Computed values

Task: estimate the DFT-PBEsol result for SmThGe2 [Cmcm].
Answer: formation energy -0.82 eV per atom

Q: What does DFT (r2SCAN) give for BiAl(BO3)2 [R-3]?
A: The formation energy is -2.48 eV per atom.

Q: What does DFT (r2SCAN) give for Cu9Sb3BTe12 [R3]?
A: The formation energy is -0.07 eV per atom.

Task: estimate the DFT (r2SCAN) result for AcMgSi [P4/nmm].
Answer: formation energy -0.50 eV per atom

Q: What does HSE06+D3 give for Mg5TeSe3S [Cm]?
A: The formation energy is -1.41 eV per atom.

Task: estimate the DFT (r2SCAN) result for AcPtPb [P-62m].
Answer: formation energy -0.96 eV per atom

Task: estimate the hybrid DFT (HSE06) result for Y11HfGe6Se6 [C2].
Answer: formation energy -1.54 eV per atom

Task: estimate the r2SCAN+rVV10 result for Ti2MoTe2S4 [P21/m].
Answer: formation energy -1.10 eV per atom